gas-phase reaction Zr(CF3)(OMe)3 → Zr(OMe)3 + CF3 by a collision-limit estimate on CCSD(T)//PBE0-D3(BJ) (remark: not checked against measurements) => upper-limit estimate of log10(k_∞ / s⁻¹) at T = 200 °C -14.8, upper-limit estimate of log10(k_∞ / s⁻¹) at T = 300 °C -8.7, upper-limit estimate of log10(k_∞ / s⁻¹) at T = 400 °C -4.5
amorphous indium gallium zinc oxide with an atomic ratio of In:Ga:Zn = 5:1:3, O atom (bonded to 2 In and 2 Zn; 3.83 Å from the defect) at interstitial H (charge -1; as a hydroxyl; nearest metals Zn at 2.4 Å, Ga at 2.5 Å, In at 2.6 Å, In at 2.7 Å and In at 2.8 Å) by LAK on r2SCAN geometries (remark: such values missed their lab check; a learned potential made the glass; metals trap two of the electrons, and in HSE06 such forms are almost never as stable as charge +1) => C_Q(¹⁷O) 1.66 MHz
a-InGaZnO4 cooled at a rate of 270 × 10¹² K/s, O atom (bonded to 1 In, 1 Ga and 1 Zn; 3.76 Å from the defect) at an O vacancy (charge +2; the missing O was bonded to 1 In and 2 Zn; nearest metals Zn at 2.6 Å, Zn at 2.7 Å, In at 3.1 Å, Zn at 3.5 Å and Ga at 3.6 Å) by r²SCAN (remark: not checked against measurements; a learned potential made the glass; includes a lasting rearrangement of the glass; without the cell's charged background, about 0.2 eV higher per unit of positive charge; with the core hole its sign may differ) => initial-state contribution to the O 1s binding energy shift from the average over O atoms in the defect-free film -0.20 eV, ΔE_B(O 1s, initial state) with respect to the same site in the defect-free cell -0.14 eV
BF3 on an initially clean TiO2(101) surface, anatase polymorph, 0.86 intact molecules per nm² by r2SCAN+rVV10 => deformation energy of the surface 0.56 eV, adsorbate distortion energy 1.99 eV, ΔE_int of the deformed adsorbate and slab -3.71 eV, E_ads,nl (nonlocal dispersion part of the adsorption energy) -0.20 eV, zero-point vibrational energy difference upon adsorption 0.02 eV, highest harmonic wavenumber of the adsorbate 1295 cm⁻¹
AlN(10-10), with one OH on each top Al and one H on each top N, after adsorbing 6.5 HF per nm², removal of one surface atom as NH3(g), 0.93 nm² cell by HSE06//r2SCAN+rVV10 (remark: not checked against measurements; a rebuilt layer, which a real surface needn't reach; an upper bound; the starting surface has a lower form) => E_removal (easiest site found, any ligands from the surface) 0.33 eV
CH3CH2C adspecies on the Si termination of NiSi2(111) by rev-vdW-DF2 => adsorbate net charge from Bader charge analysis -1.36 e, Δφ on adsorption at 1.15 nm² per adsorbate -0.22 eV, highest harmonic vibrational frequency of the adsorbate 3002 cm⁻¹
bare TiN(100), reaction MoCl5 → MoCl4* + Cl* at a full inhibitor layer of 1-hexyne (bound by BuCCH → C6H9* + ½ H2; 5.6 per nm²), 1.78 nm² cell by r2SCAN+rVV10 (remark: the inhibitors move aside, over an unknown barrier) => transition-state Bader charge of the reacting Ti atom 1.96 e, transition-state Bader charge of the reacting Mo atom 1.62 e, transition-state Bader charge of the reacting Cl atom -0.60 e
unmodified molybdenum (110), ordered monolayer of the phosphonic acid C11H25O3P (R-PO(OH)2 → RPO3H* + ½ H2, R = undecyl), 4.77 molecules/nm², 1 per cell by BEEF-vdW on rev-vdW-DF2 geometries (remark: this kind of calculation missed its lab check; such changes were mostly too negative) => coating-induced work function change -2.51 eV